## near-interface Si vacancy, SiO2 on relaxed (001) Si0.25Ge0.75, mixed O/Si coordination (2 O, 2 Si), 0.2 Å inside a-SiO2 from interface 1
TASK results
remark: one site in one model; a metastable level in HSE06; the defect moves or rebonds away from this site; includes a wider rearrangement of the stack; not converged with the cell's size; the same calculation in HSE06 missed its lab check
-1/-2 trap level above the Si0.25Ge0.75 valence band edge: 0.53 eV